Formula; Space group; System; Method; Remark; Result
MgO; -; cadmium at the magnesium position (CdMg), charge +1, spin 1/2, about D2h symmetry, nucleus: O with 5 Mg at 2.03 to 2.12 Å and 1 Cd at 2.22 Å, 3.08 Å from the atom with the most spin, mean of 2 alike; PBEsol on HSE06 geometries; -; "¹⁷O Fermi contact term 2.50 MHz; ¹⁷O anisotropic hfi parameter (A∥ − a)/2 -1.06 MHz; ¹⁷O quadrupolar coupling constant C_Q -0.92 MHz; N↑ − N↓ in the atom's Voronoi cell 0.004 electrons"
cubic W; Im3̄m, No. 229; argon interstitial (Arᵢ), preferred site, Ar with 4 neighboring W, referenced to gas-phase Ar; PBEsol on rescaled r²SCAN geometries; "not checked against measurements; the small cell strains the interstitial, raising its energy"; "solution energy without ZPE correction 14.47 eV; solution energy including r2SCAN zero-point energy 14.55 eV"
Si(100)-2×1 fully terminated by H–Si–Si–H dimers; -; reaction Si-H* + InEt3 → Si-InEt2* + C2H6 (ligand exchange on a hydrogen-ended surface), computational cell spanning 1.18 nm^2; HSE06-D3(BJ)//r²SCAN+rVV10; not checked against measurements; "E_ads before reaction (negative = bound) -0.83 eV; E(separated products) − E(separated reactants) -1.51 eV; energy of the separated products relative to the separated reactants for the best site identified -1.64 eV; ΔE_rxn from separated reactants to products still adsorbed on the surface -1.86 eV; energy cost of releasing the product molecule from the surface into the gas phase 0.34 eV"
a-InZnO (In:Zn = 5:1); -; "In atom (bonded to 5 O; 3.52 Å from the defect) at an O vacancy (charge +2; the missing O was bonded to 3 In; nearest metals In at 2.3 Å, In at 2.4 Å, In at 2.4 Å, In at 3.2 Å and In at 3.5 Å)"; HSE06 on r²SCAN geometries; "such values missed their lab check, which had only other elements; a learned potential made the glass; the sign means little, as η is near 1"; ¹¹⁵In quadrupole coupling C_Q (eQV_zz/h) -302 MHz